r2SCAN predicts that Ag2HgSiSeTe3 (Cm) has a formation energy of -0.18 eV/atom.

RPA@r²SCAN gives Ti3Ru (Immm) a formation energy of -0.37 eV/atom.

PBEsol predicts that ordered Mg0.6Zn0.4S (C2/m) has a formation energy of -1.11 eV/atom.

r2SCAN predicts that TiNbP2 (P-3m1) has a formation energy of -1.12 eV/atom.

r2SCAN gives NbW2Si6 (C222) a formation energy of -0.34 eV/atom.

MS2 predicts that TaPt (P4/mmm) has a formation energy of -0.66 eV/atom.

MS1 gives KCs2F3 (I4/mmm) a formation energy of -2.37 eV/atom.

LDA gives Zn4SnS5 (I4/mmm) a formation energy of -0.69 eV/atom.

RPA@PBEsol gives CdPtH6 (R-3) (remark: doubtful: it includes the strain energy of another functional's geometry) a formation energy of 0.17 eV/atom.

MACE-MPA-0 (machine-learned potential) gives ordered GaP0.8Sb0.2 (I-4m2) a formation energy of -0.35 eV/atom.

r2SCAN predicts that ScInZr2O4 (Cmmm) has a formation energy of -2.41 eV/atom.

PBEsol gives ZrVSi2O7 (C2) a formation energy of -2.77 eV/atom.

r2SCAN predicts that Zr3RuZn2 (P4/mmm) has a formation energy of -0.44 eV/atom.

PBEsol gives SrCd3Ga (I4mm) a formation energy of -0.30 eV/atom.

PBEsol predicts that Rb2Ra2SO2 (C2/m) has a formation energy of -1.68 eV/atom.

PET-MAD-S 1.6+D3(BJ) (machine-learned potential) predicts that MgAl2S4 (P-42m) has a formation energy of -1.45 eV/atom.

r²SCAN+D4 gives RbLi2H3 (Immm) a formation energy of -0.40 eV/atom.

r2SCAN predicts that Zn2AsN3 (Cmc21) has a formation energy of -0.10 eV/atom.

LDA gives half-Heusler HfCoBi (F-43m) a formation energy of -0.48 eV/atom.

HSE06 gives BaPtZn2Si (I4mm) a formation energy of -0.54 eV/atom.

HSE06 predicts that LiSbTe2 (P4mm) has a formation energy of -0.48 eV/atom.

r2SCAN gives RbCdGaBr6 (P312) a formation energy of -1.30 eV/atom.

PBEsol predicts that CuCoS2 (P21/m) has a formation energy of -0.38 eV/atom.

HSE06 gives BaZn2GeGa (I4mm) a formation energy of -0.41 eV/atom.

HSE06 gives NaCaLaH6 (P3) a formation energy of -0.55 eV/atom.

MACE-MPA-0 (machine-learned potential) predicts that LiYAuAl (F-43m) has a formation energy of -0.58 eV/atom.

N12 gives AgCdIrH6 (F-43m) a formation energy of 0.13 eV/atom.

r2SCAN gives AuCu6Zn (P4/mmm) a formation energy of -0.05 eV/atom.

rVV10 gives Ca3VN3 (Cmcm) (remark: doubtful: it includes the strain energy of another functional's geometry) a formation energy of -1.23 eV/atom.

r2SCAN gives Ca2Se3 (I41md) a formation energy of -1.67 eV/atom.

vdW-DF3-opt1 gives Mo3S5Te (P3m1) a formation energy of -0.67 eV/atom.

RPA@PBEsol gives VCu (Pm-3m) (remark: doubtful: it includes the strain energy of another functional's geometry) a formation energy of 0.23 eV/atom.